According to PBEsol, cubic Lu1 Ru2 Zr1 (Fm-3m, no. 225) has an atomic volume of 17.3 Å³/atom.